We ran DFT-HSE06 on VWMoPd (P4/nmm, No. 129) (remark: doubtful: it includes the strain energy of another functional's geometry) and found that its E − E(I4mm ordering) is 48.57 meV atom⁻¹.